| formula | space group | method | remark | ΔHf [eV atom⁻¹] |
|---|---|---|---|---|
| CaMgS2 | Imma | LDA | doubtful: it includes the strain energy of another functional's geometry | -2.02 |
| Ru9Rh | P-6m2 | PET-OMat-S (machine-learned potential) | - | 0.00 |